The band of the O-H stretch of hydrogen-bonded OH bonded to Hf (mixed with the O-H stretch of weakly hydrogen-bonded OH bonded to Si; one mode per cell) at the reacting site after the step O-HfBr3* + H2O → O-HfBr2(OH)* + HBr (earlier: HfBr4 binds at O-H and loses Br as HBr) on (101) surface of α-cristobalite SiO₂ with 4.9 Q³ silanols/nm² (cell area 1.6 nm²) was studied in r²SCAN+rVV10 (remark: such values missed their lab check in r2SCAN+rVV10; the product may have lower forms; rough for a hydrogen-bonded group), where its anharmonic vibrational frequency in the Morse approximation equals 3430 cm^-1.